Simulation summary

When Ag16 B8 Bi1 In7 S32 in I4̄ is calculated with DFT-HSE06, the theoretical band gap is 1.81 eV. When RuGa2 in Fddd is calculated with r2SCAN+rVV10, the theoretical band gap is 0.28 eV. In experiments on it, the optical gap is 0.85 eV (298 K). When rocksalt PbSe in Fm3̄m is calculated with DFT-HSE06, the theoretical band gap is 0.78 eV. Measurements on it find a band gap of 0.26 eV (NaCl type, at L). When Ge1 O6 Te1 Zn1 in P4₂nm is calculated with DD-r2SCANH with spin-orbit coupling, the theoretical band gap is 3.65 eV. When Rh31 Ta1 in Pm3̄m is calculated with DFT-r2SCAN, the theoretical band gap is 0.00 eV. We ran r2SCAN+rVV10 on Hf1 S3 Sn1 in Pnma and found that its theoretical band gap is 1.26 eV. We ran DFT-HSE06 on Cs1 S4 Si1 Sm1 in P2₁2₁2₁ (remark: 4f levels left out) and found that its theoretical band gap is 3.86 eV. We ran DFT-HSE06 on BaBAsO5 in P3121 and found that its theoretical band gap is 5.82 eV. We ran DFT-HSE06 on C3 Ca2 K2 O9 in R3 and found that its theoretical band gap is 6.85 eV. When ordered Hf₀.₈₇₅Ti₀.₁₂₅O₂ in P1 is calculated with DD-r2SCANH with spin-orbit coupling, the theoretical band gap is 5.35 eV. We ran DFT-HSE06 on Br3 Cd1 Tl1 in Pnma and found that its theoretical band gap is 3.64 eV. We ran DFT-HSE06 on Ag24 Cr1 O32 Sb7 in P1 and found that its theoretical band gap is 1.19 eV. When δ-SrSiO₃ is calculated with G0W0 with spin-orbit coupling, the theoretical band gap is 7.63 eV. We ran r2SCAN+rVV10 on Cu2 Ga3 Y1 in P6/mmm and found that its theoretical band gap is 0.00 eV. We ran DD-RSH-CAM with spin-orbit coupling on ordered Cd₀.₁₂₅Zn₀.₈₇₅Se in F4̄3m and found that its theoretical band gap is 2.69 eV. When O1 S8 in Pca2₁ is calculated with DFT-HSE06, the theoretical band gap is 3.19 eV.